DFT results

crystal & symmetry & system & method & remark & result \\
\hline
PbPt2O6 & P-31m & (0001) surface & r²SCAN & - & surface energy 0.59 J/m² \\
LiPH2Se2 & C2/m & - & HSE06 & - & theoretical band gap 2.51 eV \\
Zr5Si4 & P41212 & interstitial He & r²SCAN & - & binding energy of one added He atom -2.15 eV; volume that one added He atom takes up 5.4 Å³; change of the cell's net moment with one He atom added 0.00 μB \\
orthorhombic Y₁₆CdSi₃₁ & Fmm2 & spin-unpolarized & r²SCAN & - & volume 19.3 Å³ per atom \\
monoclinic Ca₂CoSbO₆ & P2₁/c & - & r2SCAN+U & - & net moment 0.00 μB per atom \\
rhombohedral Ti₈O₁₃ & R3̄ & - & HSE06 & - & theoretical least direct gap 0.63 eV \\
trigonal Y₃Zn₂Al & P3̄m1 & (011̄1) surface & r2SCAN+rVV10 & - & work function 3.38 eV \\
monoclinic Bi₈In₃Nb₄AsO₂₈ & P2/m & - & HSE06 & - & theoretical band gap 1.93 eV \\
NaErP2S6 & P-31c & - & r2SCAN+rVV10 & - & energy of formation -1.05 eV per atom \\
trigonal TlPt₂S₃ & P3̄m1 & - & r2SCAN+rVV10 & - & net moment 0.00 μB per atom \\
monoclinic ordered AgInTe₁.₅S₀.₅ & C2 & - & r²SCAN & - & electronic permittivity by r2SCAN 9.02 \\
orthorhombic Ba₂MgP₂ & Cmc2₁ & - & r2SCAN+rVV10 & - & energy of formation -1.21 eV per atom \\
monoclinic Cs₃In₂I₇ & C2/m & - & r2SCAN+rVV10 & - & volume 50.4 Å³ per atom \\
tetragonal ordered Mg₀.₅Hg₀.₂₅Zn₀.₂₅S & I4̄2m & - & r2SCAN+rVV10 & no self-trapped carrier was found & hole self-trapping energy 0.00 eV \\
orthorhombic MgGa₂SiN₄ & Pmn2₁ & (110) surface & r²SCAN & about 0.7 eV more on a face of like energy & semilocal ionisation energy 5.51 eV; semilocal electron affinity 1.91 eV \\
tetragonal CaPt₂Ge₂ & P4/nmm & (112) surface & r²SCAN & - & surface energy 0.88 J/m² \\
rhombohedral MnSb₂Se₄ & R3̄m & - & r2SCAN+rVV10 & - & density 5.73 g/cm³; energy above competing phases 26 meV/atom; cohesive energy 3.28 eV/atom \\
monoclinic ordered Ba₃.₇₅Ca₀.₂₅OF₆ & Cm & (201) surface & r²SCAN & - & surface energy 0.38 J/m² \\
cubic MgRu₂Si & Fm3̄m & - & r²SCAN & - & shear modulus 94 GPa; Young's modulus 245 GPa \\
orthorhombic perovskite LaInO₃ & - & interstitial chlorine atom & r²SCAN & with the framework broken & binding energy of one added Cl atom -3.47 eV \\
hexagonal PaAu₂ & P6/mmm & (101̄1) surface & r2SCAN+rVV10 & - & work function 3.89 eV \\
LiTa11Si24 & C2 & - & r²SCAN & - & volume 14.4 Å³ per atom \\
cubic Li₂MgGe & F4̄3m & (111) surface & r2SCAN+rVV10 & may be polar & surface energy 0.80 J/m² \\
monoclinic ordered ZnSiSb₀.₅As₁.₅ & C2 & (001) surface & r²SCAN & - & ionization potential 4.83 eV \\
Ta4C2N & R-3m & - & r²SCAN & - & energy of formation -0.82 eV per atom \\
rhombohedral KCrS₂ & R3̄m & - & r2SCAN+rVV10 & - & shear modulus 41 GPa; Young's modulus 101 GPa \\
tetragonal La₂SnO & P4/nmm & - & r2SCAN+rVV10 & - & volume 26.3 Å³ per atom \\
triclinic Ti₇Nb₈C₁₆Bi & P1̄ & - & r²SCAN & - & energy of formation -0.56 eV per atom \\
BaLaCuS3 & Cmcm & - & r²SCAN & - & volume 25.3 Å³ per atom \\
tetragonal Zn₂SiO₄ & I4̄2d & - & r2SCAN+U, scaled to measurement & - & energy of Mn²⁺'s emission from r2SCAN+U 2.31 eV \\
ZrVAl & I4/mmm & - & r²SCAN & - & largest atomic moment 1.51 μB; magnetisation 0.00 T; size of the spin polarisation at Fermi level 0.00 %; lead of parallel spins over the best other order -70 meV per magnetic atom \\
C54 TiSi₂ & - & Se at infinite dilution & r²SCAN & - & heat of solution of Se on Si's site 0.12 eV; heat of solution of Se on Si's site at saturation 1.35 eV; change of volume by one atom of Se on Si's site 3.2 Å³; binding energy of Se on Si's site with a vacancy 0.75 eV \\